Crystal  Symmetry  System  Theory  Remark  Result  lab value
(110)-oriented Fe4RuTi5 surface  P4/mmm  8.3 Å film  HSE06  -  calculated energy gap 0.0 eV  -
CaNi2Ga2  I4/mmm  (100) surface, 8.1 Å film  PBEsol  -  surface energy 1.3 J m⁻²  -
(110)-oriented Pd5Te surface  C2/m  9.2 Å film  r2SCAN+rVV10  -  calculated energy gap 0.0 eV  bulk Pd5Te (phase not stated): band gap 0 eV (a metal, no gap)
(101)-oriented Ru5Nb2Ti3 surface  P4/mmm  12.0 Å film  vdW-DF3-opt2  -  calculated energy gap 0.0 eV  -
Al3IrSc4  Pmmm  Sc_Ir⁰ center, 32-atom cell, from the pure elements  r²SCAN  -  defect formation enthalpy ΔHf 3.1 eV  -
NiCoLa2N  P4/mmm  -  HSE03  -  calculated energy gap 0.0 eV  -
TaS5  P21/m  -  LDA  -  density of states within about 0.4 eV of the Fermi energy 0.280 states/eV per atom  -
AlMg3Ba2  R-3m  Ba_Mg⁰ center, 24-atom cell  PBEsol  -  density of states within about 0.4 eV of the Fermi energy 0.810 states/eV per atom  -
BaUSi2O8  Cmcm  neutral H interstitial, 24-atom cell  HSE06  doubtful: differences from other cells or methods may come from unequal k-meshes, smearings or other settings  highest spin moment of any atom 0.664 Bohr magnetons  -
RuPu  Pm-3m  -  mBEEF  doubtful  density of states within about 0.2 eV of the Fermi energy 2.310 states/eV per atom; avg. Fermi velocity vF 1.888 10⁵ m/s; spin polarization near EF 76.30 %; highest spin moment of any atom 5.101 Bohr magnetons  -
ZrCoBC  -  (100) film, about 10 Å thick (on the ordered crystal's own axes)  r²SCAN  -  density of states within about 0.2 eV of the Fermi energy 0.426 states/eV per atom  -
Fe2B2O5  P-1  neutral O vacancy (site 2 of 5), 36-atom cell, from the pure elements  SOGGA11  doubtful: it includes the strain energy of another functional's geometry  defect formation enthalpy ΔHf 4.4 eV  -